{"compound": "AgFPoSr", "space_group": "No. 129", "method": "r2SCAN shifted to the HSE06 gap", "refractive index at long wavelengths": 2.67, "electronic permittivity": 7.14, "refractive index at 589 nm": 2.93, "birefringence at long wavelengths": 0.084, "birefringence at 589 nm": 0.065, "onset of direct absorption at 1 per μm [eV]": 1.32}
{"compound": "Br12Ca5Sn", "space_group": "No. 12", "method": "r2SCAN+rVV10", "field gradient Vzz (Sn) [×10²¹ V/m²]": 2.27, "field gradient's asymmetry (Sn)": 0.00}
{"compound": "Ag15In4Zn", "space_group": "No. 123", "method": "DFT-r2SCAN", "colour CIELAB (L*)": 93, "colour CIELAB (a*)": -3, "colour CIELAB (b*)": 9, "colour CIELAB (C*)": 10}
{"compound": "Cl6Li5Na", "space_group": "No. 12", "method": "DFT-r2SCAN", "electron effective mass [m_e]": 0.47}